First-principles data

monoclinic HfO<sub>2</sub>, Mn replacing Hf, charge +1, spin 2, about C1 symmetry, nucleus: O with 1 Mn at 1.84 Å and 2 Hf at 2.09 to 2.15 Å, 1.84 Å from the atom with the most spin by r2SCAN on HSE06 geometries (remark: the ground state is unsure) => ¹⁷O quadrupole coupling constant -4.50 MHz, site spin magnetisation (Voronoi-cell integration) 0.049 electrons
m-Hf<sub>0.5</sub>Zr<sub>0.5</sub>O<sub>2</sub> (011) slab in vacuum (P21/c, 8 cation layers), interleaved Hf and Zr planes, both faces modified with 3 NH-for-O replacement(s) each per 38 Å² cell by PBEsol on r2SCAN+rVV10 geometries (remark: not checked against measurements; sensitive to the arrangement of H) => absolute electrostatic potential energy difference between the vacuum regions on either side of the slab 0.02 eV
alpha-cristobalite SiO<sub>2</sub> (101) surface, single silanol coverage 4.9 /nm², reaction O-H* + Cu(dmap)2 → O-Cu(dmap)* + Hdmap (first ligand exchange; dmap = 1-dimethylamino-2-propoxo), 1.63 nm² supercell by r2SCAN+rVV10 => Cu-O bond length of the newly formed bond in the product 1.84 angstrom
lone Zn atom on a substrate-free pristine 1H-MoTe<sub>2</sub> single layer by r2SCAN+rVV10 (remark: not checked against measurements) => barrier to cross the sheet from its landing position 1.83 eV
diamond cubic Si, interstitial Zr, charge +2, spin 1, about C3v symmetry, nucleus: Zr with 10 Si at 2.52 to 2.85 Å, part of the defect and with the most spin by DD-PBE0 on HSE06 geometries (remark: not checked against measurements) => C<sub>Q</sub>(⁹¹Zr) -9.85 MHz
O_3≡Si• defect near the interface of SiO<sub>2</sub> on the polar faces of 4H-SiC, 4.6 Å into the amorphous SiO2 from interface 1, the Si face, (0001), of 4H-SiC against SiO2, total charge 0, reaction: Si-F + H2O → Si-OH + HF by DFT-HSE06 (remark: one path at one site in one model; the bonds that change differ from those named; an end point may not be fully relaxed; not checked against measurements) => E<sub>TS</sub> − E<sub>IS</sub> 1.58 eV, E<sub>a</sub>,rev 1.21 eV, reaction energy 0.36 eV
non-crystalline Ga<sub>2</sub>O<sub>3</sub>, O atom (bonded to 3 Ga; 3.54 Å from the defect) at interstitial H (charge -1; as H on metal; nearest metals Ga at 1.5 Å, Ga at 2.9 Å, Ga at 2.9 Å, Ga at 3.0 Å and Ga at 3.3 Å) by HSE06 on r2SCAN geometries (remark: such values missed their lab check; a learned potential made the glass; usually not the lowest form at this charge) => ¹⁷O quadrupole coupling constant (C_Q) 6.11 MHz
O vacancy in the vicinity of the a-In<sub>3</sub>GaZn<sub>2</sub>O<sub>8</sub>/a-HfO<sub>2</sub> interface, at a depth of 0.5 Å in amorphous In<sub>3</sub>GaZn<sub>2</sub>O<sub>8</sub> from interface 1, with 1 Ga, 1 Hf and 1 Zn nearest neighbors, E<sub>F</sub> = E<sub>VBM</sub> of a-In<sub>3</sub>GaZn<sub>2</sub>O<sub>8</sub>, relative to molecular O<sub>2</sub> by DFT-r2SCAN (remark: one site in one model; a lower structure may be missing; not checked against measurements) => defect formation energy in charge state +2 2.05 eV